PET-MAD-S 1.6 (machine-learned potential) gives monoclinic NbWSeS3 (Cm) (remark: doubtful: it includes the strain energy of another functional's geometry) an energy of mixing from NbWS4 and NbWSe4 in the Pm structure of -9.463 meV/atom.